First-principles data

ScGa [No. 221]; GGA-PBE; elastic constant C44 65.19 GPa; Poisson's ratio νH in the Hill approximation 0.320
NbSiC2 [P3m1]; PET-MAD-S 1.6 (machine-learned potential); elastic constant C44 72.46 GPa; Poisson's ratio νH in the Hill approximation 0.277; vL (polycrystal) 8.317 km/s; shear sound speed (polycrystalline) 4.622 km/s; θD^el 665.1 K
rock-salt tin carbide; GGA-PBE; elastic constant C44 111.9 GPa; Poisson's ratio νH in the Hill approximation 0.204; vL (polycrystal) 5.810 km/s; shear sound speed (polycrystalline) 3.542 km/s; θD^el 485.3 K
InAsAl2P4 [No. 156]; GFN1-xTB (tight binding); elastic constant C44 27.51 GPa; Poisson's ratio νH in the Hill approximation 0.372; vL (polycrystal) 5.207 km/s; shear sound speed (polycrystalline) 2.350 km/s; θD^el 280.1 K
Y6ZnInC2 [No. 123]; MACE-MPA-0 (machine-learned potential); elastic constant C44 50.09 GPa
ordered HgTe0.5S0.5 [No. 166]; PET-OMat-S (machine-learned potential); elastic constant C44 15.50 GPa; Poisson's ratio νH in the Hill approximation 0.381; vL (polycrystal) 2.752 km/s; shear sound speed (polycrystalline) 1.208 km/s; θD^el 138.2 K
LiMgAlF6 [No. 149]; PET-MAD-S 1.6 (machine-learned potential); elastic constant C44 68.96 GPa; Poisson's ratio νH in the Hill approximation 0.235; vL (polycrystal) 7.247 km/s; shear sound speed (polycrystalline) 4.267 km/s; θD^el 659.1 K
Cr4AlGeC2 [No. 187]; PET-OMat-S (machine-learned potential); elastic constant C44 98.72 GPa
Ca2MnZnO6 [No. 123]; PET-OMat-S (machine-learned potential); elastic constant C44 31.04 GPa
ordered AlSb0.5As0.5 [No. 115]; PET-OMat-S (machine-learned potential); elastic constant C44 42.13 GPa
In3PAs2 [No. 156]; PET-MAD-S 1.6+D3(BJ) (machine-learned potential); elastic constant C44 22.16 GPa; Poisson's ratio νH in the Hill approximation 0.316; Vickers hardness HV from an empirical formula 3.853 GPa; vL (polycrystal) 4.203 km/s; shear sound speed (polycrystalline) 2.181 km/s; θD^el 241.9 K
LaGa3B4O12 [No. 155]; SevenNet-l3i5 (machine-learned potential); elastic constant C44 46.86 GPa